Calculated properties

amorphous Ge$_{0.89}$Ti$_{0.11}$O$_2$ / r2SCAN+rVV10 (remark: a learned potential made the glass) / Cahill–Pohl κ$_{min}$ at 300 K: 0.70 W/mK / high-temperature minimum thermal conductivity (Cahill model): 0.75 W/mK / speed of sound (longitudinal): 3.86 km s⁻¹ / transverse acoustic velocity: 2.26 km s⁻¹
amorphous In35Zn27Sn26Hf12 oxide / r2SCAN+rVV10 (remark: a learned potential made the glass) / mass density: 6.937 g/cm^3 / Young's modulus of elasticity: 111.784 GPa / ⟨CN_cation⟩: 5.464 / mean bond length: 2.091 angstrom / ΔE$_f$: -1.997 eV per atom